{"formula": "the gas-phase dissociative ionization e⁻ + CF3CH2I → CF3⁺ + CH2I + 2 e⁻", "case": "parent molecule: 1,1,1-trifluoro-2-iodoethane", "xc": "r2SCAN-D4//ωB97X-D3(BJ)", "0 K thermochemical threshold energy [eV]": 12.86}
{"formula": "dissociative electron attachment to gas-phase IrO(OH) yielding O⁻ and Ir(OH)", "xc": "ωB97M-V//ωB97X-D3(BJ)", "remark": "not checked against measurements; unsure, as CCSD(T) disagrees; includes a large, rough spin-orbit shift", "0 K thermochemical threshold energy [eV]": 4.09}
{"formula": "gas-phase ion-pair formation e⁻ + Ru(allyl)I(CO)3 → Ru(allyl)(CO)3⁺ + I⁻ + e⁻", "xc": "B2GP-PLYP-D3(BJ)//ωB97X-D3(BJ)", "remark": "not checked against measurements", "0 K thermochemical threshold energy [eV]": 6.49}
{"formula": "dissociative attachment process e + Si(SiCl3)Cl → Cl + Si(SiCl3)⁻ in the gas phase", "xc": "r2SCAN-D4//ωB97X-D3(BJ)", "remark": "not checked against measurements", "0 K thermochemical threshold energy [eV]": 1.56}
{"formula": "gas-phase dissociative electron attachment e⁻ + PCl2(NEtMe) → PCl(NEtMe)⁻ + Cl", "xc": "B2GP-PLYP-D3(BJ)//ωB97X-D3(BJ)", "remark": "not checked against measurements", "0 K thermochemical threshold energy [eV]": 2.25}
{"formula": "gas-phase dissociative attachment (e + GeCl3(OSiH3) → SiH3O⁻ + GeCl3)", "xc": "B2GP-PLYP-D3(BJ)//ωB97X-D3(BJ)", "remark": "not checked against measurements", "0 K thermochemical threshold energy [eV]": 1.24}
{"formula": "gas-phase dissociative ionization e⁻ + SiH2(OMe) → SiH2⁺ + OCH3 + 2 e⁻", "xc": "PBE0-D3(BJ)//ωB97X-D3(BJ)", "remark": "not checked against measurements", "0 K thermochemical threshold energy [eV]": 12.65}
{"formula": "the gas-phase dissociative ionization e⁻ + GaH2(SMe) → GaH(SMe) + H⁺ + 2 e⁻", "xc": "PBE0-D3(BJ)//ωB97X-D3(BJ)", "remark": "not checked against measurements", "0 K thermochemical threshold energy [eV]": 16.86}
{"formula": "gas-phase dissociative ionization e⁻ + InCl2(NEt2) → InCl(NEt2)⁺ + Cl + 2 e⁻", "xc": "r2SCAN-D4//ωB97X-D3(BJ)", "remark": "not checked against measurements", "0 K thermochemical threshold energy [eV]": 10.55}
{"formula": "gas-phase dissociative electron attachment e⁻ + HfCl3(StBu) → HfCl2(StBu)⁻ + Cl", "xc": "ωB97M-V//ωB97X-D3(BJ)", "remark": "not checked against measurements; a ground state's spin is unsure; spin-contaminated", "0 K thermochemical threshold energy [eV]": 4.21}
{"formula": "the gas-phase dissociative ionization e⁻ + Ru(allyl)I(CO) → RuI(CO)⁺ + allyl + 2 e⁻", "xc": "B2GP-PLYP-D3(BJ)//ωB97X-D3(BJ)", "remark": "not checked against measurements", "0 K thermochemical threshold energy [eV]": 11.83}
{"formula": "FeCl(CO)⁻ + CO channel of dissociative attachment to FeCl(CO)2 in the gas phase", "xc": "PBE0-D3(BJ)//ωB97X-D3(BJ)", "remark": "not checked against measurements; a ground state's spin is unsure", "0 K thermochemical threshold energy [eV]": -0.51}
{"formula": "dissociative electron attachment to gas-phase IrF2Cl2 yielding F⁻ and IrFCl2", "xc": "PBE0-D3(BJ)//ωB97X-D3(BJ)", "remark": "not checked against measurements", "0 K thermochemical threshold energy [eV]": 0.15}
{"formula": "gas-phase ion-pair formation e⁻ + InMe(OMe) → InMe⁺ + OCH3⁻ + e⁻", "xc": "B2GP-PLYP-D3(BJ)//ωB97X-D3(BJ)", "remark": "not checked against measurements", "0 K thermochemical threshold energy [eV]": 7.67}
{"formula": "gas-phase dissociative electron attachment e⁻ + ZrMeF2 → ZrMeF + F⁻", "xc": "r2SCAN-D4//ωB97X-D3(BJ)", "remark": "not checked against measurements; a ground state's spin is unsure", "0 K thermochemical threshold energy [eV]": 3.63}
{"formula": "the gas-phase ion-pair formation e⁻ + AsMe2(NHMe) → AsMe(NHMe)⁺ + CH3⁻ + e⁻", "xc": "B2GP-PLYP-D3(BJ)//ωB97X-D3(BJ)", "remark": "not checked against measurements", "0 K thermochemical threshold energy [eV]": 9.07}